Simulation summary

low-density amorphous structure of InGaZnO4 at 4.75 grams per cubic centimetre, Zn atom (neighbours O at 1.89, 1.93, 2.03 and 2.04 Å; nearest metal In at 2.90 Å; 4.15 Å from the defect) at interstitial H (charge 0; as H on metal; nearest metals In at 2.3 Å, In at 2.5 Å, In at 2.6 Å, Ga at 2.7 Å and In at 2.8 Å) by LAK on r2SCAN geometries (remark: a learned potential made the glass; the structure isn't a minimum in HSE06; the isotropic part lacks core polarization; this form is never the stable one in HSE06) → ⁶⁷Zn isotropic hf coupling 16.6 MHz, ⁶⁷Zn hyperfine tensor eigenvalue closest to zero 14.6 MHz, principal ⁶⁷Zn hyperfine coupling constant of intermediate magnitude 15.1 MHz, principal ⁶⁷Zn hyperfine coupling constant of largest magnitude 20.0 MHz